DFT results

crystal  case  theory  remark  result
Cu(111) (clean surface)  F atom (in FN; bonded to N) of reacted NF3 (split into FN (on Cu) and 2 × F (on Cu)), surface concentration Γ = 1.14 nm⁻²  r2SCAN+rVV10  other products may be lower  d(F–N) 1.41 angstrom; height relative to the topmost heavy atom of the surface before adsorption 2.6 angstrom
(111) face of TiN with a full O adlayer, one-third H-capped, occupying the positions of the missing next N layer  F atom (in F2N; bonded to N; accepting an H bond from O) of reacted NF3 (split into F2N (on Ti) and F (on Ti)), surface concentration Γ = 1.08 nm⁻²  r2SCAN+rVV10  an idealized termination; other products may be lower  d(F–N) 1.41 angstrom; H-bond distance as acceptor, measured to the H on the donor O 1.75 angstrom; height relative to the topmost heavy atom of the surface before adsorption 2.6 angstrom